Simulation summary

crystal, symmetry, functional, remark, formation energy [eV per atom], measured
rhombohedral V3InO6, R3, HSE06, doubtful: it includes the strain energy of another functional's geometry, -2.50, -
CuAs7PS7Br, P21/c, r2SCAN+D4, -, -0.27, -
orthorhombic W2Co2Cu3Ni, Fmmm, r2SCAN, -, 0.42, -
monoclinic Zr2PtGe2, C2/m, PBEsol, -, -0.95, -
tetragonal LaPtAuAl2, P4/nmm, r2SCAN+SOC, doubtful: it includes the strain energy of another functional's geometry, -1.03, -
tetragonal YNi2Sb2, P4/nmm, PBEsol, -, -0.61, -
calcium carbonate-IIIb, -, HSE06, doubtful: it includes the strain energy of another functional's geometry, -2.35, CaCO3 (R-3c): formation enthalpy = -1207.6 kJ/mol (298 K)
monoclinic Pb8Se3Te5, P2/m, LAK, -, -0.56, -
BaCu2Se2, Pnma, r2SCAN, -, -1.05, -
orthorhombic Zr2Ti4NbN7, Immm, r2SCAN, -, -1.79, -
M-type LuTaO4, C2/c, HSE06, -, -3.38, -
tetragonal Au3SnSb2, I4/mmm, HSE06, doubtful: it includes the strain energy of another functional's geometry, -0.02, -
rhombohedral Mg3CdPdPtCu6, R3m, BEEF-vdW, doubtful: it includes the strain energy of another functional's geometry, -0.25, -
trigonal MgLaAu2Zn2, P-3m1, AM05, doubtful: it includes the strain energy of another functional's geometry, -0.49, -
Pd5Sn, R32, PBEsol, -, -0.36, -
orthorhombic LaYIrGa, Amm2, r2SCAN+SOC, -, -0.75, -
rhombohedral InSb2Se, R3m, r2SCAN+D3(BJ), -, -0.25, -
monoclinic MoVS3Se, Cm, vdW-DF3-opt1, doubtful: it includes the strain energy of another functional's geometry, -0.97, -
orthorhombic Ni5SnAs2, Immm, WC, doubtful: it includes the strain energy of another functional's geometry, -0.22, -
InTeS, P21/c, r2SCAN+D4, doubtful: it includes the strain energy of another functional's geometry, -0.52, -
Zr3Rh2AuAl3, P-62m, PET-MAD-S 1.6 (machine-learned potential), -, -0.84, -
orthorhombic Sr2HfS4, Pbam, PET-MAD-S 1.6 (machine-learned potential), -, -2.22, -
triclinic Cu3AgSi2S2Se4, P1, MS0, doubtful: it includes the strain energy of another functional's geometry, -0.27, -
monoclinic Ru2Cu3Al5, C2/m, MACE-MPA-0 (machine-learned potential), -, -0.39, -